Computed values

Crystal & Space group & Theory & Result \\
\hline
C₅H₄N₂O₃S₂ & P1̄, triclinic & HSE06 & calculated E_gap 3.0 eV \\
PbMgHg2F8 & P2/m & HSE06 & calculated E_gap 3.8 eV \\
Y₄GaTe₃ & Cmmm, orthorhombic & r2SCAN+rVV10 & absorption cross section per unit volume of a small sphere in water from 400 to 700 nm 17 μm²/μm³; absorption cross section per unit volume of a small sphere in water from 700 to 1350 nm 10 μm²/μm³ \\
La₂AuZn₄Si₃ & P4̄m2, tetragonal & r2SCAN & La-5d N(EF) per eV per La atom 0.47; La-4f N(EF) per eV per La atom 0.066; Au-5d N(EF) per eV per Au atom 0.066; Zn-3d N(EF) per eV per Zn atom 0.008; Si-3p N(EF) per eV per Si atom 0.15 \\